Within DFT (PBEsol), a neutral Ti vacancy in Ba3Ti2SnO9 in P-3m1 (30-atom cell, from the pure elements) (remark: doubtful: the cell isn't fully relaxed) is found to have an energy of formation of 15.12 eV.